First-principles data

the reaction HCl* + O* → OH* + Cl* on Al/Cu-terminated θ-CuAl2(101) was studied in harmonic transition-state theory on r²SCAN+rVV10//rev-vdW-DF2 (remark: the same calculation in rev-vdW-DF2 missed its lab check on barriers), where its log10 of the forward rate constant in s⁻¹ (200 °C, per site at unit coverages) equals 11.1, its log10 of the forward rate constant in s⁻¹ (300 °C, per site at unit coverages) equals 11.2, its log10 of the forward rate constant in s⁻¹ (400 °C, per site at unit coverages) equals 11.2 and its log10 of the backward rate constant in s⁻¹ (300 °C, per site at unit coverages) equals 2.9.

the reaction CH2CHCHC* → CHCHCHC* + H* on Si/Ti-terminated C54-TiSi2(131) (axes a < b < c) was studied in harmonic transition-state theory on RPBE//rev-vdW-DF2 (remark: the barrier may be far too high, as the path may not begin at the reactant's lowest pose), where its log10 of the forward rate constant in s⁻¹ (200 °C) equals 1.0, its log10 of the forward rate constant in s⁻¹ (300 °C) equals 3.1, its log10 of the forward rate constant in s⁻¹ (400 °C) equals 4.5 and its log10 of the backward rate constant in s⁻¹ (300 °C, per site at unit coverages) equals 3.8.